Simulation summary

orthorhombic Zn5CdSnO8 (Immm, orthorhombic) | DFT (r2SCAN) (remark: doubtful: the cell and its end members may not have kept one structure) | mixing enthalpy with respect to Fm-3m Cd6SnO8 and Fm-3m Zn6SnO8 28.12 meV per atom